First-principles data

monoclinic hafnium(IV) oxide [P21/c], P_Hf, total spin moment of 1 μB in the 0 charge state and 0 μB in the -1 charge state by r²SCAN + one-dimensional multiphonon theory with HSE06 coupling (remark: one charge is never the lowest (negative U); the host also self-traps holes; other routes probably dominate; such values missed their lab check badly, and real capture can be far faster) → direct NMP hole capture cross section, 300 K, charge state -1 7.7e-16 cm²
c-elemental silicon, Pt_Si, total spin moment of 1 μB in the +1 charge state and 0 μB in the 0 charge state by HISS + one-dimensional multiphonon theory with HSE06 coupling (remark: the spin is unsure; the carrier changes its orbital on the way; such values missed their lab check badly, and real capture can be far faster) → direct NMP hole capture cross section, 300 K, charge state 0 4.7e-16 cm²
monoclinic zirconium(IV) oxide, Rh_Zr, total spin moment of 2 μB in the +1 charge state and 1 μB in the 0 charge state by HSE06 + one-dimensional multiphonon theory (remark: the host also self-traps holes; such values missed their lab check badly, and real capture can be far faster) → direct NMP hole capture cross section, 300 K, charge state 0 1.7e-15 cm², direct NMP hole capture cross section, 150 K, charge state 0 2.2e-15 cm², direct NMP hole capture cross section, 450 K, charge state 0 1.6e-15 cm², hole trapping coefficient at 300 K via direct multiphonon emission, trap charge state 0 prior to capture 1.1e-08 cm³/s, local Arrhenius activation energy of the cross-section for capturing a hole at charge 0, near 300 K -0.01 eV
4H-carborundum [P63mc], Ga_Si–V_C complex, h site of Si, k site of C, net magnetization 1 μB in the 0 charge state and 0 μB in the -1 charge state, 0 charge state in a metastable structure by r²SCAN + one-dimensional multiphonon theory with HSE06 coupling (remark: a lower electronic state was found; from an extrapolated curve; other routes probably dominate; such values missed their lab check badly, and real capture can be far faster) → direct NMP hole capture cross section, 300 K, charge state -1 1.4e-21 cm²
α-gallium mononitride, N_i, total spin moment of 2 μB in the +1 charge state and 1 μB in the 0 charge state by r²SCAN + one-dimensional multiphonon theory with HSE06 coupling (remark: from an extrapolated curve; other routes probably dominate; such values missed their lab check badly, and real capture can be far faster) → direct MPE electron capture cross section at 300 K (initial charge +1) 2.3e-15 cm²
zincblende Si0.5Ge0.5, Cd_Si, atomically ordered alloy, net magnetization 1 μB/cell (q = -1), 0 μB/cell (q = -2) by HISS + one-dimensional multiphonon theory with HSE06 coupling (remark: from an extrapolated curve; other routes probably dominate; such values missed their lab check badly, and real capture can be far faster) → direct MPE electron capture cross section at 300 K (initial charge -1) 6.1e-21 cm², direct NMP hole capture cross section, 300 K, charge state -2 5.1e-20 cm²
beta-Ga2O3 [C2/m], Pt on Ga's site, on the Ga site with 6 O neighbours at a mean 2.00 Å, net spin 0 μB at charge +1 and 1 μB at charge 0 by HISS + one-dimensional multiphonon theory with HSE06 coupling (remark: other routes probably dominate; such values missed their lab check badly, and real capture can be far faster) → direct MPE electron capture cross section at 300 K (initial charge +1) 1.9e-16 cm²
CuAu-I ordered In0.5Ga0.5As [P-4m2], Pt_Ga, total spin moment of 1 μB in the 0 charge state and 0 μB in the -1 charge state by DD-r²SCAN + one-dimensional multiphonon theory with HSE06 coupling (remark: from an extrapolated curve; other routes probably dominate; such values missed their lab check badly, and real capture can be far faster) → direct NMP hole capture cross section, 300 K, charge state -1 3.6e-17 cm²
monoclinic indium gallium zinc oxide (InGaZnO4) [P2/m], Rh_Ga, ordered cations, spin moment of 0 μB in the +2 charge state and 1 μB in the +1 charge state by HSE06 + one-dimensional multiphonon theory (remark: such values missed their lab check badly, and real capture can be far faster) → direct NMP hole capture cross section, 300 K, charge state +1 3e-19 cm², direct NMP hole capture cross section, 150 K, charge state +1 2.1e-20 cm², direct NMP hole capture cross section, 450 K, charge state +1 1e-18 cm², hole trapping coefficient at 300 K via direct multiphonon emission, trap charge state +1 prior to capture 2.4e-12 cm³/s, local Arrhenius activation energy of the cross-section for capturing a hole at charge +1, near 300 K 0.09 eV
beta-Si3N4 [P63/m], vacancy of N next to a vacancy of Si, on the N site with 3 Si neighbours at a mean 1.73 Å, net spin 1 μB at charge -2 and 0 μB at charge -3 by r²SCAN + one-dimensional multiphonon theory with HSE06 coupling (remark: one charge is never the lowest (negative U); from an extrapolated curve; other routes probably dominate; such values missed their lab check badly, and real capture can be far faster) → direct NMP hole capture cross section, 300 K, charge state -3 3.4e-19 cm²
alpha-quartz SiO2 [P3221], B on Si's site next to interstitial H, net spin 1 μB at charge +1 and 0 μB at charge 0 by HSE06 + one-dimensional multiphonon theory (remark: one vibration describes it poorly; from an extrapolated curve; near or past the s-wave limit, so it only shows fast capture; such values missed their lab check badly, and real capture can be far faster) → direct NMP hole capture cross section, 300 K, charge state 0 2e-19 cm², direct NMP hole capture cross section, 150 K, charge state 0 6.9e-23 cm², direct NMP hole capture cross section, 450 K, charge state 0 4e-18 cm², hole trapping coefficient at 300 K via direct multiphonon emission, trap charge state 0 prior to capture 1.1e-12 cm³/s, local Arrhenius activation energy of the cross-section for capturing a hole at charge 0, near 300 K 0.22 eV
diamond-cubic Ge [Fd-3m], C on Ge's site next to a vacancy of Ge, net spin 1 μB at charge -1 and 2 μB at charge -2 by DD-r²SCAN + one-dimensional multiphonon theory with HSE06 coupling (remark: the spin is unsure; depends on the cell's size; from an extrapolated curve; other routes probably dominate; such values missed their lab check badly, and real capture can be far faster) → direct MPE electron capture cross section at 300 K (initial charge -1) 1.6e-18 cm²
α-aluminum(III) oxide, Cd_Al, total spin moment of 2 μB in the +1 charge state and 1 μB in the 0 charge state by HSE06 + one-dimensional multiphonon theory (remark: the carrier changes its orbital on the way; such values missed their lab check badly, and real capture can be far faster) → direct NMP hole capture cross section, 300 K, charge state 0 2.2e-15 cm², direct NMP hole capture cross section, 150 K, charge state 0 3e-15 cm², direct NMP hole capture cross section, 450 K, charge state 0 1.8e-15 cm², hole trapping coefficient at 300 K via direct multiphonon emission, trap charge state 0 prior to capture 1.7e-08 cm³/s, local Arrhenius activation energy of the cross-section for capturing a hole at charge 0, near 300 K -0.01 eV